Calculated properties

[r2SCAN+U] CuFeCl6 (space group P2/m): volume = 23.8 Å³/atom
[rev-vdW-DF2] Cl4 Tl1 Zn1 (space group P-3): volume = 26.1 Å³/atom